| Crystal | Space group | Case | Method | Remark | Result |
|---|---|---|---|---|---|
| HfCu$_3$ | P6$_3$/mmc, no. 194 | - | r2SCAN | - | mass density 10.74 g cm⁻³; mean nearest-neighbor separation 2.602 Å; a-axis lattice constant 5.620 Å; length of lattice vector c 8.343 Å; average distance from the Cu site to its 12 nearest neighbors 2.720 Å |
| TiO2 | Fd-3m | -1.2% biaxial strain in the (001) plane | LAK | - | strain energy 1.600 meV/atom; average in-plane stress (tensile positive) -0.807 GPa |
| Sb2AsPF | C2/m | -1% biaxial strain in the (001) plane | PBE+D3(BJ) | - | atomic volume 21.4 Å³ per atom |
| NbMoN$_2$ | P6$_3$/mmc, no. 194 | - | PET-OMAD-S (machine-learned potential) | - | Hill shear modulus 211.3 GPa; VRH Young's modulus 518.9 GPa; elastic stiffness constant C$_{11}$ 547.2 GPa; elastic stiffness constant C$_{12}$ 180.7 GPa; elastic stiffness constant C$_{13}$ 180.8 GPa; elastic stiffness constant C$_{33}$ 697.9 GPa |
| inverse spinel Mg$_2$SnO$_4$ | Imma, no. 74 | [010]–[001] shear strain: +3% | PBE | - | mean nearest-neighbor separation 2.036 Å; shortest center-to-vertex distance in the O coordination polyhedron 1.996 Å; longest O–X distance (X = first-shell neighbor) 2.142 Å |
| ZnWO$_4$ | P2/c, no. 13 | +2% equibiaxial strain in (100), other strain components zero | PBE0@PBE | - | theoretical bandgap 5.30 eV |
| Sb₂SSeTe | - | nanosheet, strained +3% along both in-plane axes | LDA | doubtful | ionisation energy 5.31 eV |
| Cd$_3$SeTe$_2$ | P3m1, no. 156 | +0.5% [1$\bar{1}$00] uniaxial strain | PBE | - | a-axis lattice constant 4.599 Å; length of lattice vector c 11.21 Å; mass density 5.450 g cm⁻³; mean nearest-neighbor separation 2.774 Å; shortest center-to-vertex distance in the Te coordination polyhedron 2.839 Å; longest Te–X distance (X = first-shell neighbor) 2.866 Å |
| MnCoAs | P4/nmm, no. 129 | - | MACE-MPA-0 (machine-learned potential) | - | ΔE$_f$ -0.24 eV per atom |
| NbPt$_2$ | Immm, no. 71 | - | PBEsol | without LO-TO splitting | highest optical phonon frequency at Γ 199 cm-1 |
| FeCo$_2$Pt | Cm, no. 8 | -1.5% [001] uniaxial strain | PBE | - | longest Co–X distance (X = first-shell neighbor) 2.750 Å; mean strain normal to the load axis 0.421 % |
| Ba2ZrVO6 | P4/mmm | - | PBE | - | atomic volume 13.7 Å³ per atom |
| TiRuWN$_3$ | Pm, no. 6 | in the unit cell of TiTaWN$_3$ | r2SCAN | - | mean nearest-neighbor separation 2.060 Å; average distance from the Ru site to its 6 nearest neighbors 2.300 Å |
| GeSiN$_2$O | P2$_1$, no. 4 | +3% (100) biaxial strain | PBE | - | longest Si–X distance (X = first-shell neighbor) 1.758 Å; lattice strain Δd/d$_0$ of the (100) planes -1.787 % |
| ordered ZnS$_{0.75}$Se$_{0.25}$ | P3m1, no. 156 | - | PBE+D3(BJ) | - | theoretical bandgap 1.85 eV |
| SbTaS$_2$Se$_2$ | P$\bar{6}$m2, no. 187 | -0.5% [11$\bar{2}$0] uniaxial strain | PBE+D3(BJ) | - | mean strain normal to the load axis 0.121 % |
| MgLa$_2$TiO$_6$ | P2$_1$/c, no. 14 | pressure: 3 GPa | vdW-DF2 | doubtful | m$_h$* (harmonic average over directions) 1.216 m_e |
| Sr2ZrTiO6 | P4/mmm | at 2 GPa | PBEsol | - | dilatation ΔV/V -1.131 % |
| Ba2LaCu3O7 | Pmmm | -3% biaxial strain in the (001) plane | PET-OMat-S (machine-learned potential) | - | strain energy 20.99 meV/atom; average in-plane stress (tensile positive) -8.276 GPa |
| calcite-type GaBO$_3$ | R$\bar{3}$c, no. 167 | - | HSE06@PBE | - | theoretical bandgap 6.05 eV |
| ReRh$_3$ | P6$_3$/mmc, no. 194 | - | r2SCAN | - | DOS near E$_F$ (about ±0.2 eV) 1.099 states/eV per atom |
| NbW$_2$Mo | P2/m, no. 10 | - | PBE | - | DOS near E$_F$ (about ±0.4 eV) 0.446 states/eV per atom |
| Li$_5$TaO$_5$ | C2/m, no. 12 | +1.5% [100] uniaxial strain | PBE | - | theoretical bandgap 3.74 eV |
| ordered Sn$_{0.75}$Si$_{0.25}$O$_2$ | Pmmm, no. 47 | - | BLYP | doubtful: it includes the strain energy of another functional's geometry | ΔE$_f$ -1.50 eV per atom |